| crystal | symmetry | theory | result | observed |
|---|---|---|---|---|
| ordered K₁.₅Na₀.₅MgSiO₄ | C2 | r²SCAN+rVV10 | ρ 2.72 g/cm3; decomposition energy ΔEd (compound minus competing phases) 23 meV atom⁻¹; E_coh 5.18 eV per atom | - |
| Ba3Bi2O | Cmcm | r²SCAN+rVV10 | ρ 6.67 g/cm3; decomposition energy ΔEd (compound minus competing phases) 58 meV atom⁻¹; E_coh 4.09 eV per atom; DOS at the Fermi level 0.19 per eV per atom | - |
| ordered Ga₀.₅Al₀.₅Ge₀.₅Si₀.₅As | P3m1 | r²SCAN+rVV10 | ρ 4.34 g/cm3; decomposition energy ΔEd (compound minus competing phases) 34 meV atom⁻¹; E_coh 3.94 eV per atom | - |
| TaBeB (tantalum beryllium boride) | P6̄m2 | r2SCAN | ρ 11.26 g/cm3; decomposition energy ΔEd (compound minus competing phases) -82 meV atom⁻¹; E_coh 6.71 eV per atom; DOS at the Fermi level 0.06 per eV per atom | - |
| tetragonal SiS₂ | I4̄2d | r2SCAN | ρ 2.28 g/cm3; decomposition energy ΔEd (compound minus competing phases) 22 meV atom⁻¹; E_coh 4.26 eV per atom | SiS2 (Ibam): density = 2020 kg/m³ (298 K), cohesive energy = 4.21 eV per atom (heats of formation) |
| KZr11N12 | P-3m1 | r2SCAN | ρ 6.66 g/cm3; decomposition energy ΔEd (compound minus competing phases) 15 meV atom⁻¹; E_coh 6.87 eV per atom; DOS at the Fermi level 0.25 per eV per atom | - |
| Ca₅Bi₂O₅ (calcium bismuth oxide) | P4/mmm | rev-vdW-DF2 | ρ 5.51 g/cm3; decomposition energy ΔEd (compound minus competing phases) 89 meV atom⁻¹; DOS at the Fermi level 0.11 per eV per atom | - |
| CsWOF₆ | Cm | r²SCAN+rVV10 | ρ 5.04 g/cm3; decomposition energy ΔEd (compound minus competing phases) 55 meV atom⁻¹; E_coh 4.73 eV per atom | - |
| MoRuGe (molybdenum ruthenium germanide) | F4̄3m | r2SCAN | ρ 8.94 g/cm3; decomposition energy ΔEd (compound minus competing phases) 50 meV atom⁻¹; E_coh 5.42 eV per atom | - |
| NaTiS₂ (sodium titanium sulfide) | P6₃/mmc | r2SCAN | ρ 3.03 g/cm3; decomposition energy ΔEd (compound minus competing phases) 17 meV atom⁻¹; E_coh 4.50 eV per atom; DOS at the Fermi level 0.27 per eV per atom | - |
| CdI2-type ZrSe₂ | - | optB86b-vdW | ρ 5.49 g/cm3; decomposition energy ΔEd (compound minus competing phases) -89 meV atom⁻¹ | density = 5.47 g/cm³ |
| Na4NiO3 | Cc | r²SCAN+U | ρ 2.84 g/cm3; decomposition energy ΔEd (compound minus competing phases) 72 meV atom⁻¹ | - |
| Y₂Hf₃O₉ (yttrium hafnium oxide) | P1̄ | r2SCAN | ρ 8.28 g/cm3; decomposition energy ΔEd (compound minus competing phases) 4 meV atom⁻¹; E_coh 7.65 eV per atom | - |
| AgHg₃ intermetallic | Pm3̄m | r2SCAN | ρ 13.46 g/cm3; decomposition energy ΔEd (compound minus competing phases) 101 meV atom⁻¹; E_coh 0.96 eV per atom; DOS at the Fermi level 0.34 per eV per atom | - |
| TaVIr₂Ge₂ (tantalum vanadium iridium germanide) | I4̄2d | r2SCAN | ρ 12.35 g/cm3; decomposition energy ΔEd (compound minus competing phases) 10 meV atom⁻¹; E_coh 6.39 eV per atom | - |
| CuAu-ordered Ga₀.₅Al₀.₅N | P4̄m2 | r2SCAN | ρ 4.75 g/cm3; decomposition energy ΔEd (compound minus competing phases) 16 meV atom⁻¹; E_coh 5.13 eV per atom | - |
| NaBa4Be2Ti2B6O18Cl3 | P42nm | PBEsol | ρ 3.70 g/cm3 | - |
| Sr₂CuBi intermetallic | Fm3̄m | r²SCAN+rVV10 | ρ 6.06 g/cm3; decomposition energy ΔEd (compound minus competing phases) 204 meV atom⁻¹; E_coh 3.18 eV per atom | - |
| Ta₇CrFe₈Sb₈ (tantalum chromium iron antimonide) | F4̄3m | r2SCAN | ρ 11.01 g/cm3; decomposition energy ΔEd (compound minus competing phases) 52 meV atom⁻¹; E_coh 5.00 eV per atom; DOS at the Fermi level 0.35 per eV per atom | - |
| NiPtS2Br2 | P-3m1 | r²SCAN+rVV10 | ρ 6.33 g/cm3; decomposition energy ΔEd (compound minus competing phases) 6 meV atom⁻¹; E_coh 3.92 eV per atom | - |
| RaSc2O4 | Pnma | r2SCAN | ρ 6.48 g/cm3; decomposition energy ΔEd (compound minus competing phases) 101 meV atom⁻¹; E_coh 6.42 eV per atom | - |
| RaZrS₃ (radium zirconium sulfide) | Pnma | r²SCAN+rVV10 | ρ 5.38 g/cm3; decomposition energy ΔEd (compound minus competing phases) -17 meV atom⁻¹; E_coh 5.51 eV per atom | - |
| beta-SO3 | P21/c | optB86b-vdW | ρ 2.50 g/cm3; decomposition energy ΔEd (compound minus competing phases) -148 meV atom⁻¹ | density = 2.42 g/cm³ (asbestos-like form) |
| MgIn2GeN4 | I-4 | r²SCAN+rVV10 | ρ 5.92 g/cm3; decomposition energy ΔEd (compound minus competing phases) 35 meV atom⁻¹; E_coh 4.23 eV per atom | - |